Formula	Case	Method	Remark	Result
low-density amorphous InGaZnO4 (5.24 g/cm³)	O atom (bonded to 2 In and 1 Ga; 3.53 Å from the defect) at interstitial H (charge +1; as a hydroxyl; nearest metals Ga at 2.4 Å, In at 2.6 Å, Zn at 3.2 Å, Zn at 3.4 Å and Ga at 3.8 Å)	r2SCAN	not checked against measurements; a learned potential made the glass; the structure isn't a minimum in HSE06; without the cell's charged background, about 0.2 eV higher per unit of positive charge; with the core hole its sign may differ	initial-state O 1s binding-energy shift (relative to its element's mean in the defect-free film) -0.11 eV; initial-state O 1s binding-energy shift (relative to the same atom without the defect) 0.06 eV
δ-ZnCl2(100)	reaction Zn* + Cl* + CH4(g) → Zn(CH3)* + HCl(g) at a top Zn atom (originally bonded to 4 Cl), 1.82 nm² cell	RPBE//r2SCAN+rVV10	not checked against measurements; a state may be metastable	reaction energy of the ligand's uptake 2.14 eV
fcc Ag Σ17 [001](530) symmetric tilt GB	-	PBEsol	not checked against measurements	work of separation 1.83 J/m²
a-In-Zn-O (In:Zn = 1:1) containing an H_i defect	average of all samples	HISS	a learned potential made the glass; not checked against measurements; some of its traps are shallow in r2SCAN, and may ionise in a larger cell	transition level below conduction band (+1/-1, between each charge's most stable site) -0.50 eV
conversion of Ta(CH3O)3(NH)* to Ta(CH3OH)(CH3O)2N* on N-terminated ε-TaN(10-11)	-	rev-vdW-DF2	this method missed its lab check	activation barrier from the adsorbed reactant 1.22 eV
a-HfO2 slab with 6.7 surface OH per nm²	tricarbonyl(trimethylenemethane)ruthenium adsorbed on a full inhibitor layer of acetic acid (bound by AcOH + OH* → C2H3O2* + H2O; 6.7 per nm²), less one molecule per cell,, 1.19 nm² supercell	r2SCAN+rVV10	one patch of a glass that a learned potential made	shortest distance from the molecule's H to an inhibitor's O 2.38 Å; height of the precursor's Ru above the undisturbed layer's top heavy atom 2.1 Å; net Bader charge of the adsorbed molecule 0.00 e
clean Si(001)-(2×1) with a single subsurface As dopant atom just under the site	reaction AsH3(g) → AsH2* + H* (dissociative adsorption) at the two atoms of one dimer (bare Si and bare Si), 2.36 nm² surface cell	transition-state theory on RPBE//r2SCAN+rVV10	r2SCAN+rVV10 missed its lab check on barriers; its electronic state is in doubt	log10 of the rate constant of crossing the barrier in s⁻¹ (from the adsorbed state, 400 °C) 8.7; log10 of the rate constant of crossing the barrier in s⁻¹ (from the adsorbed state, 600 °C) 9.7; log10 of the rate constant of crossing the barrier in s⁻¹ (from the adsorbed state, 800 °C) 10.3
perovskite-type CaTiO3 in which lanthanum replaces 1 of the calcium atoms and aluminum replaces 1 of the titanium atoms in 8 formula units	P1, one SQS, σij = 0, pseudocubic frame with a ≤ b ≤ c	r2SCAN+rVV10	not checked against measurements	lattice constant a 3.808 Å; lattice constant b 3.808 Å; lattice constant c 3.813 Å; volume per formula unit 55.29 Å³; mean bond angle at the anions that join octahedra 156.4 degrees; largest deviation of a cell angle from 90° 0.5 degrees
amorphous phase of In-Ga-Zn-O with 5:1:3 cation stoichiometry	O atom (neighbours Zn at 1.98 Å (which has 4 O), In at 2.18 Å (5 O), In at 2.23 Å (6 O), In at 2.29 Å (5 O); 2.73 Å from the defect) at an O vacancy holding one H (charge 0; as H on metal; the missing O was bonded to 2 In, 1 Ga and 1 Zn; nearest metals In at 2.0 Å, In at 2.0 Å, In at 2.6 Å, In at 3.3 Å and Ga at 3.5 Å)	r2SCAN	a learned potential made the glass; the structure isn't a minimum in HSE06; it may ionize in a larger cell; this form is never the stable one in HSE06	net s spin on the atom (in its PAW sphere) 0.011 electrons; net p spin on the atom (in its PAW sphere) 0.050 electrons
a-Ga2O3	O atom (bonded to 3 Ga; 2.70 Å from the defect) at an O vacancy holding one H (charge -1; as H on metal; the missing O was bonded to 3 Ga; nearest metals Ga at 1.3 Å, Ga at 1.6 Å, Ga at 2.6 Å, Ga at 3.5 Å and Ga at 3.5 Å)	r2SCAN	not checked against measurements; a learned potential made the glass; metals trap two of the electrons, and in HSE06 such forms are almost never as stable as charge +1; without the cell's charged background, about 0.2 eV higher per unit of positive charge; with the core hole its sign may differ	initial-state O 1s binding-energy shift (relative to its element's mean in the defect-free film) 0.10 eV; initial-state O 1s binding-energy shift (relative to the same atom without the defect) -0.02 eV
the gas-phase ion-pair formation e⁻ + Ge(CH2Ph)Cl3 → GeCl3⁻ + CH2Ph⁺ + e⁻	-	ωB97M-V//ωB97X-D3(BJ)	not checked against measurements	thermochemical threshold energy at 0 K 6.14 eV
Cu(111) with adsorbed N(CH3)2	-	rev-vdW-DF2	-	shortest bond from adsorbate N to surface Cu 2.02 Å; C-H bond length within the adsorbate 1.11 Å; C-N bond length within the adsorbate 1.47 Å